Simulation summary

| Crystal | Case | Functional | Remark | Result |
|---|---|---|---|---|
| wurtzite ZnO doped with 25% Ca on the cation sites | (0001) film, -3% epitaxial strain, one Zn36Ca12O48 SQS supercell, single-domain state | r2SCAN+rVV10 | - | clamped-ion term e33^(0) -0.63 C/m2; e33^int 1.89 C/m2; clamped-ion elastic modulus C33 287 GPa |
| wurtzite GaN doped with 33.3% La on the cation sites | (0001) film, -2% epitaxial strain, one Ga32La16N48 SQS supercell, single-domain state | r2SCAN+rVV10 | functionals disagree widely | clamped-ion term e33^(0) -1.08 C/m2; e33^int 1.33 C/m2 |